Simulation summary

Al2CoMn (I4/mmm) / r²SCAN (remark: the magnetic order is undecided) / site magnetic moment (max.): 3.12 Bohr magnetons / Js: 0.00 T / abs(P(EF)): 0.00 % / energy change from FM to the most stable non-FM ordering: -46 meV per magnetic atom
IrAl4ScBa6O15 (Pc) / r²SCAN / density: 5.89 g cm⁻³ / E_hull (compound itself excluded from the hull): 65 meV/atom / crystal binding energy relative to isolated atoms: 5.96 eV atom⁻¹
CoFe9Mn3 (P1) / r²SCAN / volume per atom: 12.0 Å³/atom
SnCdLi2S4 (C2/m) / r²SCAN+rVV10 / density: 3.36 g cm⁻³ / E_hull (compound itself excluded from the hull): 40 meV/atom / crystal binding energy relative to isolated atoms: 3.51 eV atom⁻¹
Ni14Co19Lu15 (R3m) / r²SCAN / ΔHf: -0.27 eV atom⁻¹
NaLi15O8 (R3m) / r²SCAN / ΔHf: -1.92 eV atom⁻¹
CsHf2Zr2N5 (P63/mmc) / r²SCAN+rVV10 / volume per atom: 14.0 Å³/atom
Cu5Ga3Te6I2 (I-43m) / HSE06 / calculated min. direct gap: 1.51 eV
L12 Al3Sc(111) surface / RPBE / ΔE_ads of undissociated N2 at the RPBE level: -0.27 eV
WV2O8 (P-3m1) / r²SCAN+U / shear modulus μ: 26 GPa / tensile modulus: 66 GPa
P15S2 (P-1) / r²SCAN+rVV10 / interlayer sliding barrier: 3.92 meV/Å²
InZrPt2 (P63/mmc) / r²SCAN / ΔHf: -0.96 eV atom⁻¹
GaIr4Sc5(151) surface (Cmmm) / r²SCAN / E_surf: 1.80 J/m²
SnZr(101) surface (Cmcm) / r²SCAN / E_surf: 0.88 J/m²
MgNi2O3 (Fm-3m) / HSE06 (remark: the magnetic order is undecided) / magnetization M: 0.22 μ_B/atom
CsLi2TlTiO4 (Pbam) / r²SCAN+rVV10 / calculated band gap: 3.30 eV